Within DFT (r2SCAN), YHf2Pt2 (I4/mmm, tetragonal) is found to have an ε2^inter(3 eV) of 7.1 and an ε2^inter(5 eV) of 8.2.